Computed values

Formula & Space group & Method & Result \\
\hline
AuPdTi2 & P4/mmm & r²SCAN & gold electric field gradient (Vzz) -17.0 ×10²¹ V/m²; EFG asymmetry parameter η at the Au site 0.00; magnitude of e²qQ/h at the Au site 225 MHz; Au NQR frequency ν_NQR (highest line) 113 MHz \\
Ga2Pt2Ni5 & C2/m & r²SCAN & platinum electric field gradient (Vzz) 10.9 ×10²¹ V/m²; EFG asymmetry parameter η at the Pt site 0.54 \\
Al2AuTc & P4/mmm & r²SCAN & technetium electric field gradient (Vzz) -1.09 ×10²¹ V/m²; EFG asymmetry parameter η at the Tc site 0.00; magnitude of e²qQ/h at the Tc site 3.41 MHz; Tc NQR frequency ν_NQR (highest line) 0.568 MHz; gold electric field gradient (Vzz) 34.0 ×10²¹ V/m²; EFG asymmetry parameter η at the Au site 0.00 \\
Ag13Pt2 & P-1 & r²SCAN & platinum electric field gradient (Vzz) -3.03 ×10²¹ V/m²; EFG asymmetry parameter η at the Pt site 0.66 \\
CuIr2Ti3 & Cmmm & r²SCAN & iridium electric field gradient (Vzz) -1.36 ×10²¹ V/m²; EFG asymmetry parameter η at the Ir site 0.61; magnitude of e²qQ/h at the Ir site 26.8 MHz; Ir NQR frequency ν_NQR (highest line) 14.2 MHz \\
Ga4PtPdY2 & Amm2 & r²SCAN & platinum electric field gradient (Vzz) 12.0 ×10²¹ V/m²; EFG asymmetry parameter η at the Pt site 0.47 \\
La2NiIr3 & R-3m & r²SCAN & lanthanum electric field gradient (Vzz) 0.42 ×10²¹ V/m²; magnitude of e²qQ/h at the La site 2.07 MHz; La NQR frequency ν_NQR (highest line) 0.444 MHz \\
Sn8Au6Ba & R-3 & r²SCAN & gold electric field gradient (Vzz) 13.0 ×10²¹ V/m²; EFG asymmetry parameter η at the Au site 0.29 \\